{"formula": "BaCo2V2O8", "sg": "I41/acd", "case": "(101) surface, ending in O (out of CoO2) over CoO (out of CoO2) and O", "xc": "r²SCAN+U", "calculated E_gap at the surface [eV]": 2.88}
{"formula": "BiCuO2(111)", "sg": "C2/m", "case": "outermost layer O, subsurface O and Bi2Cu2", "xc": "r2SCAN", "calculated E_gap at the surface [eV]": 0.93}
{"formula": "BiTeSe(001)", "sg": "C2/m", "case": "outermost layer BiTe, subsurface Se", "xc": "r²SCAN+rVV10", "calculated E_gap at the surface [eV]": 0.37}
{"formula": "TlAgSe(100)", "sg": "Pnma", "case": "outermost layer half a plane of Tl, subsurface AgSe, AgSe and 2 Tl", "xc": "r2SCAN", "calculated E_gap at the surface [eV]": 0.91}
{"formula": "C6H12N2O6P2Zn2", "sg": "P21/c", "case": "(011) surface, ending in half a plane of C over ONH3", "xc": "r²SCAN+rVV10", "calculated E_gap at the surface [eV]": 3.48}
{"formula": "ordered Mg0.5Cd0.5O(10-14)", "sg": "R-3m", "case": "outermost layer O, subsurface MgCd", "xc": "r2SCAN", "calculated E_gap at the surface [eV]": 2.06}
{"formula": "Mo8O23", "sg": "P2/c", "case": "(010) surface, ending in half a plane of O over 4 Mo", "xc": "r²SCAN+U", "calculated E_gap at the surface [eV]": 0.74}
{"formula": "La2MoN4(010)", "sg": "P21/c", "case": "outermost layer N, subsurface La and LaN2", "xc": "r2SCAN", "calculated E_gap at the surface [eV]": 2.19}
{"formula": "In2AlN3", "sg": "Cmc21", "case": "(310) surface, ending in N over In", "xc": "r2SCAN", "calculated E_gap at the surface [eV]": 1.09}
{"formula": "BaCu2Te2(001)", "sg": "Pnma", "case": "outermost layer Ba, subsurface Te", "xc": "r²SCAN+rVV10", "calculated E_gap at the surface [eV]": 0.74}
{"formula": "CuZnF4", "sg": "C2/c", "case": "(101) surface, ending in 2 F over CuZn", "xc": "r2SCAN", "calculated E_gap at the surface [eV]": 1.67}
{"formula": "Ba2ZnBi2(110)", "sg": "Ibam", "case": "outermost layer Ba, subsurface Bi", "xc": "r²SCAN+rVV10", "calculated E_gap at the surface [eV]": 0.36}
{"formula": "AgPtGaO4(110)", "sg": "Imma", "case": "outermost layer half a plane of Ag, subsurface 2 O", "xc": "r2SCAN", "calculated E_gap at the surface [eV]": 0.60}
{"formula": "strontium vanadate fluorapatite (Sr5V3O12F)", "case": "(10-11) surface plane, outermost layer half a plane of O, subsurface Sr, O, half a plane of O and SrVO", "xc": "r2SCAN", "calculated E_gap at the surface [eV]": 4.05}
{"formula": "CaFe2O(BO3)2(0001)", "sg": "R32", "case": "outermost layer half a plane of Ca, subsurface O3B", "xc": "r²SCAN+U", "calculated E_gap at the surface [eV]": 3.14}
{"formula": "BeSiP2", "sg": "I-42d", "case": "(001) surface, ending in half a plane of P over BeSi", "xc": "r2SCAN", "calculated E_gap at the surface [eV]": 0.55}
{"formula": "Bi2OS2(100)", "sg": "C2/m", "case": "outermost layer S, subsurface Bi", "xc": "r²SCAN+rVV10", "calculated E_gap at the surface [eV]": 1.62}
{"formula": "Gd2Zn(SO4)2(TeO3)2(011)", "sg": "P-1", "case": "outermost layer O, subsurface half a plane of S2O2, O, O and Gd", "xc": "r2SCAN", "calculated E_gap at the surface [eV]": 3.52}
{"formula": "CaV2O4(001)", "sg": "Fddd", "case": "outermost layer half a plane of Ca, subsurface 2 O", "xc": "r²SCAN+U", "calculated E_gap at the surface [eV]": 0.96}
{"formula": "MgZnCoF6(10-12)", "sg": "P-31c", "case": "outermost layer 2 F, subsurface 2 F and ZnCo", "xc": "r²SCAN+U", "calculated E_gap at the surface [eV]": 3.68}
{"formula": "FeS6F2(012)", "sg": "P-1", "case": "outermost layer S, subsurface F", "xc": "r²SCAN+rVV10", "calculated E_gap at the surface [eV]": 1.04}
{"formula": "BaCo(SeO3)2", "sg": "Pnma", "case": "(100) surface, ending in SeO2 over O", "xc": "r²SCAN+U", "calculated E_gap at the surface [eV]": 3.38}
{"formula": "BaDy2NiO5(100)", "sg": "Immm", "case": "outermost layer BaDy2NiO5, subsurface BaDy2NiO5", "xc": "r²SCAN+U", "remark": "4f levels left out", "calculated E_gap at the surface [eV]": 2.51}
{"formula": "beta-Gd2Mo3O12(201)", "sg": "P-421m", "case": "outermost layer O (out of 3 O), subsurface O, O, Gd, 2 O (out of 3 O) and O", "xc": "r2SCAN", "calculated E_gap at the surface [eV]": 3.67}
{"formula": "Sn2H3CPO3Cl2", "sg": "P-1", "case": "(001) surface, ending in Sn over Cl", "xc": "r²SCAN+rVV10", "calculated E_gap at the surface [eV]": 3.74}
{"formula": "cubic Rb2S(331)", "case": "outermost layer Rb, subsurface S", "xc": "r²SCAN+rVV10", "calculated E_gap at the surface [eV]": 2.00}
{"formula": "Ba2In2O5", "sg": "Pmm2", "case": "(010) surface, ending in half a plane of InO over O", "xc": "r2SCAN", "calculated E_gap at the surface [eV]": 0.00}
{"formula": "Sr5Mo2N7", "sg": "P-1", "case": "(111) surface, ending in Sr over Sr and N", "xc": "r2SCAN", "remark": "The ionisation energy lies outside the usual range, so it may be wrong", "calculated E_gap at the surface [eV]": 0.69}
{"formula": "Mg2ZnO3", "sg": "P-3m1", "case": "(10-11) surface, ending in half a plane of Zn over O", "xc": "r2SCAN", "calculated E_gap at the surface [eV]": 2.76}
{"formula": "SnSi2O6", "sg": "C2/c", "case": "(110) surface, ending in O over SnO", "xc": "r2SCAN", "calculated E_gap at the surface [eV]": 3.01}
{"formula": "Na2Pd3O4(013)", "sg": "Immm", "case": "outermost layer NaO, subsurface Pd", "xc": "r2SCAN", "calculated E_gap at the surface [eV]": 0.12}
{"formula": "KNOF2(001)", "sg": "Pnma", "case": "outermost layer O, subsurface N, 2 F, K and O", "xc": "r2SCAN", "calculated E_gap at the surface [eV]": 3.59}